| compound | system | theory | remark | closest bonding distance of adsorbate C to surface Ti [Å] |
|---|---|---|---|---|
| CF adsorbed on the clean TiN(100) surface | non-dissociative adsorption, θ = 0.86 nm⁻² | vdW-DF2 | at best metastable, as a reacted form is lower in r2SCAN+rVV10 | 2.24 |